Q: What does WC give for Cu10Hg4AlGa in Cmmm (remark: doubtful: it includes the strain energy of another functional's geometry)?
A: The formation energy is -0.10 eV per atom.

Task: estimate the r²SCAN result for Cu₈GdYb₃ in P4̄m2 (remark: 4f moments left out).
Answer: density of states within about 0.4 eV of the Fermi level 0.560 states/eV per atom, spin polarisation near the Fermi level 1.45 % and largest spin moment on one atom 6.914 μB

Task: estimate the r²SCAN result for Zn₂Cd₂MgO₅ in Cm.
Answer: calculated widest gap near the Fermi level 0.853 eV and calculated gap between filled and empty levels 0.853 eV

Task: estimate the r²SCAN result for the (110) surface of Al3PAs2 in Cmc21 (11.9 Å film).
Answer: electron affinity 3.68 eV

Q: What does HSE06+SOC give for the (100) MnKCl₃ surface in P4/mbm (d_slab = 3.4 Å) (remark: not the ground state)?
A: The largest spin moment on one atom is 4.570 μB and the largest orbital moment on one atom, in size is 0.001 μB.

Task: estimate the PET-OMAD-S (machine-learned potential) result for the (110) CaPSe₃ surface in P2₁/c (d_slab = 9.0 Å).
Answer: surface energy 0.49 J/m²

Q: What does HISS give for the (110) ZrTe₂ surface in C2/m (d_slab = 10.7 Å) (remark: doubtful: it includes the strain energy of another functional's geometry)?
A: The surface energy is 0.60 J/m².

Q: What does HSE06+D3(BJ) give for a neutral Se-on-Mo antisite (next to 1 S and 5 Se) in W2Mo3S5Se5 in Cm (30-atom cell, from the pure elements) (remark: doubtful: it includes the strain energy of another functional's geometry)?
A: The formation energy is 5.78 eV.

Q: What does GGA-PBEsol give for AuLa₃O₆ in P2/m?
A: The onset of strong absorption (10 per μm) is 3.454 eV, the reflectance at 589 nm is 19.50 %, the refractive index at 589 nm is 2.582, the extinction coefficient at 589 nm is 0.021, the refractive index at 193 nm is 2.229 and the extinction coefficient at 193 nm is 1.287.

Q: What does r²SCAN give for neutral Si on the Mn site in Mn₂LaBSi₂ in P4/mmm (supercell size: 24 atoms, reference: pure elements) (remark: doubtful: the result may owe much to the strain of another method's geometry)?
A: The formation energy is 1.97 eV.

Task: estimate the r²SCAN result for a (11-20) film of La2Rh (about 8 Å thick, with Y for the outermost La).
Answer: density of states within about 0.2 eV of the Fermi level 1.102 states/eV per atom

Q: What does LDA give for the (010) Ga₂In₃P₂As₃ surface in Cm (d_slab = 6.2 Å)?
A: The calculated smallest direct gap is 0.830 eV.

Task: estimate the SevenNet-l3i5 (machine-learned potential) result for Ni₃Rh in I4/mmm.
Answer: lowest optical phonon at the zone centre (negative if imaginary) 154.2 cm⁻¹

Q: What does PET-MAD-S 1.6 (machine-learned potential) give for LaMg₂As₂ in P3̄m1?
A: The formation energy is -1.13 eV per atom.

Task: estimate the GGA-PBEsol result for the (100) RhFe₅ surface in C2/m (d_slab = 8.6 Å).
Answer: magnetic moment 2.39 μB per atom

Task: estimate the rev-vdW-DF2 result for a sheet of HfZrSSe3 in Cm (2 layers).
Answer: cleavage energy 0.32 J/m²